crystal & system & functional & remark & result \\
\hline
Si(110), with one F on each top Si atom & etch step (*Si)(*SiF)2SiF + H2O(g) + H2O(g) → (*Si)(*SiF)2Si(OH) + HF(g) + H2O(g) (H2O replacing F, with a second H2O as the proton's relay), 1.25 nm² cell & transition-state theory on HSE06-D3(BJ)//r2SCAN+rVV10 & r2SCAN+rVV10 missed its lab check on barriers; a higher saddle may lie on the way; the products lie above the transition state & log₁₀ of the surface reaction rate constant k (s⁻¹) from the adsorbed state at 25 °C -2.3; log₁₀ of the surface reaction rate constant k (s⁻¹) from the adsorbed state at 250 °C 3.7; log₁₀ of the surface reaction rate constant k (s⁻¹) from the adsorbed state at 600 °C 6.9 \\
α-cristobalite SiO2(101) with 4.9 single silanols per nm² & reaction O-H* + BMe3 → O-BMe2* + CH4 (first ligand exchange), 1.63 nm² cell & transition-state theory on r2SCAN+rVV10 & this method missed its lab check on barriers & log10 k for the surface reaction of the adsorbed reactant (k in s⁻¹, 300 °C) 3.6; log10 k for the surface reaction of the adsorbed reactant (k in s⁻¹, 400 °C) 4.7 \\
otherwise bare Si(001)-(2×1) & reaction PH2* → PH* + H* (decomposition of an adsorbed fragment; the group's H moves to a surface Si atom that is two bonds from its site, and its P atom bonds to a surface Si atom that is two bonds from its site) at the two atoms of one dimer (Si-PH2 and Ge-H), surface supercell of 2.36 nm² & transition-state theory on HSE06-D3(BJ)//r2SCAN+rVV10 & r2SCAN+rVV10 missed its lab check on barriers; a bare dimer is flat rather than buckled in some state; a spin crossing wasn't calculated; its electronic state is in doubt & log10(k/s⁻¹) at 400 °C 4.6; log10(k/s⁻¹) at 600 °C 6.5; log10(k/s⁻¹) at 800 °C 7.6; log10(k/s⁻¹) at 1000 °C 8.5 \\